TASK run on Ga2SiSe (#122) finished: calculated energy gap = 1.94 eV
DFT-HSE06 run on Ra5Bi2O2 (#123) finished: calculated smallest valence-to-conduction band separation at the same k-point = 0.74 eV
AFQMC on cohesion (with the RPA's size correction) run on BaMg2O3 (P-3m1) finished: atomisation energy per atom calculated with AFQMC = 4.83 eV per atom, ratio of the correlation contribution to the total cohesive energy = 38 %
the RPA on formation and cohesion (on r²SCAN's orbitals) run on ZrFe6Ga6 (#71) finished: RPA atomization energy per atom = 3.98 eV per atom
DFT-HSE06 run on CdAlAsSe (#160) finished: calculated energy gap = 1.95 eV
DFT-r2SCAN run on (230)-oriented ZnBeSi2N4 surface (#7) (remark: may be polar) finished: surface energy γ = 2.51 J/m2
DFT-r2SCAN run on BiAl(BO3)2 (#148) finished: magnetic moment = 0.00 μ_B/atom
DFT-r2SCAN run on Hf5AuSn3 (#193), nonmagnetic calculation finished: enthalpy of formation = -0.47 eV per atom
r²SCAN+U run on KV3O7 (#59) finished: highest magnetic moment on any atom = 0.66 Bohr magnetons, magnetisation μ0M = 0.00 T, energy change from FM to the most stable non-FM ordering = -9.2 meV per magnetic atom
DFT-r2SCAN run on Fe11Co5 (P4/mmm) finished: calculated energy gap = 0.00 eV
DFT-r2SCAN run on TlO(OH) (#31) finished: enthalpy of formation = -0.89 eV per atom
AFQMC on cohesion (against r²SCAN) run on strontium fluorosilicate (SrSiF6) (#225) finished: change in cohesive energy on going from DFT to auxiliary-field QMC = -0.03 eV per atom
DFT-HSE06 run on Mg3(BO3)(OH)2F (#6) finished: calculated energy gap = 5.84 eV
DFT-r2SCAN run on YHf2N (#65) finished: magnetic moment = 0.00 μ_B/atom
DFT-r2SCAN run on LaPt2GaSi (P4/nmm), (101) surface finished: workfunction = 3.07 eV
AMSET (on HSE06's bands) run on Ag2CdGeTe4 (I-4), light: sun, lifetime: 1, gap: HSE06, bands: hse06 finished: electron mobility (μe) of the cell's absorber = 1980.0 cm²/Vs, hole drift mobility in the PV cell = 130.3 cm²/Vs
DFT-r2SCAN run on Sc6AsS5 (#12) finished: enthalpy of formation = -2.03 eV per atom
DFT-r2SCAN run on quadruple perovskite YCu3Cr4O12 finished: enthalpy of formation = -2.03 eV per atom
DFT-r2SCAN run on HfCoGe (#62), nonmagnetic calculation finished: modulus of rigidity = 95.5 GPa, E-modulus = 243 GPa
r²SCAN+rVV10 run on Rb2InGe4As7 (Cm) finished: average volume per atom = 27.6 A^3/atom
DFT-HSE06 run on CdGa4P4S (#160) finished: calculated smallest valence-to-conduction band separation at the same k-point = 2.36 eV
DFT-HSE06 run on GaAsSe3 (#36) finished: calculated energy gap = 0.90 eV
DFT-r2SCAN run on arsenolite (As4O6) (Fd-3m) finished: modulus of rigidity = 8 GPa, E-modulus = 18 GPa [measured: As4O6 (amorphous): shear modulus 4.5 GPa, Young's modulus 11.9 GPa]
r²SCAN+rVV10 run on AgCd2AlS4 (#121) finished: bulk elastic modulus = 67 GPa
DFT-r2SCAN run on (10-17)-oriented Zr2FeCo3 surface (#166) finished: workfunction = 3.70 eV
DFT-HSE06 run on chromium tantalate (CrTaO4) (#109) (remark: the magnetic order is undecided) finished: highest magnetic moment on any atom = 2.46 Bohr magnetons, magnetisation μ0M = 0.00 T, energy change from FM to the most stable non-FM ordering = -1 meV per magnetic atom
diffusion Monte Carlo on cohesion (with LDA's fixed nodes) run on NaSrAs (#189) finished: diffusion Monte Carlo cohesive energy = 2.94 eV per atom
DFT-r2SCAN run on Zr2InC MAX phase (#194) finished: density ρ = 6.98 g/cm³, energy above the convex hull of competing phases = -37 meV/atom, E_coh per atom = 6.17 eV per atom, Fermi-level density of states = 0.26 per eV per atom [measured: density 7.1 g/cm³ (theoretical density from lattice parameters)]
r²SCAN+rVV10 run on MoTeSe (#164) finished: magnetic moment = 0.00 μ_B/atom
HSE06, with r²SCAN's spin-orbit correction run on ScAsTe (#62), light: sun, lifetime: 10, gap: HSE06, bands: semilocal finished: calculated bandgap of the PV cell absorber = 0.48 eV
r²SCAN+rVV10 run on PrCoGe2 (#63) finished: bulk elastic modulus = 101 GPa
DFT-r2SCAN run on Sc2RhSn6 (#65) finished: calculated energy gap = 0.00 eV